Q: What does HSE06 hybrid DFT give for a Si vacancy with added H near the interface of HfO2/SiO2 on Si0.75Ge0.25(001) strained to Si (3.1 Å into the Si0.75Ge0.25 from interface 1, its upper (001) face against SiO2) (remark: one site in one model)?
A: The total spin moment in charge state 0 is 1 μB, the nearest-neighbor distance of the H atom, to Si, charge state 0 is 1.487 Å, the IAO charge of the H atom, charge state 0 is -0.09 e and the Hirshfeld spin moment of the Si atom carrying the most spin, charge state 0 is 0.48 μB.

Task: estimate the HSE06 hybrid DFT result for Sn on Si's site next to interstitial C in diamond cubic Si [Fd-3m] (charge -1, spin 1/2, about Cs symmetry, nucleus: Si with 1 C at 1.76 Å and 2 Si at 2.29 Å, with the most spin) (remark: probably depends on the cell's size; the isotropic part lacks core polarization).
Answer: isotropic hyperfine interaction with the ²⁹Si nucleus -146 MHz and anisotropic ²⁹Si hyperfine constant b (A∥ = a + 2b) -35.9 MHz

Q: What does rev-vdW-DF2//r²SCAN+rVV10 give for the reaction OH(surface) + HCl(g) → Cl(surface) + H2O(g) on GaN(0001) having three Ga–OH and one Ga–H2O per four top-layer Ga atoms, with 1.0 Ga–OH per nm² then converted to Ga–Cl (periodic surface cell, 1.05 nm² in area) (remark: not checked against measurements; the polar slab has an unscreened field; the starting surface has a lower form)?
A: The coverage-averaged reaction energy, 0 → this coverage is -0.61 eV.

Q: What does scalar-relativistic r²SCAN give for the isolated neutral Cl–Pb diatomic system (lab energies for Cl on stationary Pb, classical scattering off the repulsive wall of the lowest electronic state found) (remark: not checked against measurements)?
A: The nuclear stopping cross section per target atom at a projectile energy of 117 eV is 137 eV Å², the nuclear stopping cross section per target atom at a projectile energy of 351 eV is 250 eV Å², the nuclear stopping cross section per target atom at a projectile energy of 1171 eV is 446 eV Å² and the nuclear stopping cross section per target atom at a projectile energy of 3513 eV is 682 eV Å².

Q: What does HSE06 ΔSCF on r²SCAN geometries give for an In atom (neighbours O at 2.15, 2.17, 2.18, 2.18, 2.22 and 2.22 Å; nearest metal In at 3.14 Å; 2.91 Å from the defect) at interstitial H (charge +1; as a hydroxyl; nearest metals In at 2.5 Å, In at 2.6 Å, In at 2.8 Å, In at 2.9 Å and In at 2.9 Å) in amorphous indium gallium zinc oxide with an atomic ratio of In:Ga:Zn = 10:1:1 (remark: not checked against measurements; a learned potential made the glass; the structure isn't a minimum in HSE06; includes a lasting rearrangement of the glass; without the cell's charged background, about 0.2 eV higher per unit of positive charge)?
A: The E_B(In 3d) − ⟨E_B(In 3d, defect-free film)⟩ is -0.31 eV.

Q: What does rev-vdW-DF2//r²SCAN+rVV10 give for the reaction OH* + BuCCH → C6H9* + H2O (BuCCH = 1-hexyne) on model SiOCH: methylated a-SiO2, 2.8 Si-CH3 nm⁻², 1.4 OH nm⁻² (1.45 nm² of surface per supercell) (remark: r2SCAN+rVV10 missed its lab check on barriers; one patch of a glass that a learned potential made; the slab may have a lower form)?
A: The activation energy E_a referenced to the adsorbed state is 2.30 eV and the transition-state energy relative to the separated reactants is 1.57 eV.

Task: estimate the HSE06 hybrid DFT result for a defect pair of a boron substitutional and a nitrogen substitutional in cubic C [Fd-3m, no. 227] (most stable geometry for each charge state).
Answer: Ω_rel for q = -1 with E_F at the valence-band maximum 3.1 Å³, relaxation volume in charge state -1 with the Fermi level at the conduction band minimum 2.3 Å³, minimum dE_f/dε over defect orientations for biaxial tensile strain in the (001) plane, q = -1, E_F at the VBM -174 meV/%, largest (most positive) strain derivative of the formation energy among defect orientations, (001) biaxial tension, charge state -1, Fermi level at the valence band maximum -134 meV/%, strain sensitivity of the defect formation energy under [110] uniaxial tensile stress, signed minimum over orientations (q = -1, Fermi level at VBM) -166 meV/% and maximum strain derivative of the defect formation energy over orientations, uniaxial tension along [110], charge state -1, Fermi level at the VBM -1 meV/%

Q: What does harmonic transition-state theory on RPBE//rev-vdW-DF2 give for the reaction SiHCl3* → SiHCl2* + Cl* on Ni/Si-terminated NiSi(111) (remark: a lower path, on which other bonds change too, may exist; the reactant is unbound in this method, so this means little)?
A: The log10 k_f(200 °C) in s⁻¹ is 3.2, the log10 k_f(300 °C) in s⁻¹ is 4.8 and the log10 k_f(400 °C) in s⁻¹ is 6.0.